{"compound": "amorphous HfO2 film surface with an areal OH density of 6.7/nm²", "system": "reaction O-H* + Hf(NMe2)4 → O-Hf(NMe2)3* + HNMe2 (Hf(NMe2)4 = tetrakis(dimethylamido)hafnium) at a full inhibitor layer of benzoic acid (bound by PhCOOH + OH* → C7H5O2* + H2O; 5.0 per nm²), less one molecule per cell,, surface cell area 1.19 nm²", "method": "r²SCAN+rVV10", "remark": "not checked against measurements; a surface atom is drawn up, over an unknown barrier; one patch of a glass that a learned potential made; the inhibitors move aside, over an unknown barrier", "energy change of reaction from isolated reactants to adsorbed products [eV]": 1.07}
{"compound": "amorphous SiO2 film surface with an areal OH density of 4.1/nm²", "system": "reaction O-[C3H9Si]* + AlH3(NMe3) → O-AlH2(NMe3)* + [C3H9Si]H (AlH3(NMe3) = trihydrido(trimethylamine)aluminium) at a full inhibitor layer of (dimethylamino)trimethylsilane (bound by SiMe3(NMe2) + H* → SiC3H9* + C2H7N; 2.8 per nm²), less one molecule per cell,, surface cell area 1.45 nm²", "method": "HSE06-D3(BJ)//r²SCAN+rVV10", "remark": "not checked against measurements; one patch of a glass that a learned potential made; the slab has a lower form", "energy change of reaction from isolated reactants to adsorbed products [eV]": -0.96, "reaction energy from the separated reactants to the separated products [eV]": -0.36}
{"compound": "TiN(111) with θ(O) = 1 at the next N sites and θ(H) = 1/3 on top of the O", "system": "reaction O-H* + Hf(OtBu)4 → O-Hf(OtBu)3* + tBuOH (Hf(OtBu)4 = tetrakis(tert-butoxo)hafnium), surface cell area 1.62 nm²", "method": "r²SCAN+rVV10", "remark": "not checked against measurements; the gaseous product is hardly bound there", "energy change of reaction from isolated reactants to adsorbed products [eV]": -1.67}
{"compound": "bare W(110)", "system": "reaction C11H26NSi* + H2O → C11H27NSi + OH* at a full inhibitor layer of (dimethylamino)dimethyl(octyl)silane (bound by SiMe2(nOct)(NMe2) → SiC11H26N* + CH3*; 1.3 per nm²), 1.48 nm² cell", "method": "rev-vdW-DF2//r²SCAN+rVV10", "remark": "r2SCAN+rVV10 missed its lab check on layers' densities and losses", "reaction energy from the separated reactants to the separated products [eV]": 1.59, "overall reaction energy, separated reactants to separated products (annealed surface) [eV]": 1.51}